Calculated properties

## FePd5 (space group P-62m)
r²SCAN results
plasma frequency: 4.86 eV
rms Fermi velocity ⟨v_F²⟩^(1/2): 4.48 ×10⁵ m/s
interconnect figure of merit ρλ: 12.7 ×10⁻¹⁶ Ω m²
minimum plasma frequency: 4.54 eV
largest principal value of ω_p: 5.02 eV
ρ_0λ along the best axis: 11.9 ×10⁻¹⁶ Ω m²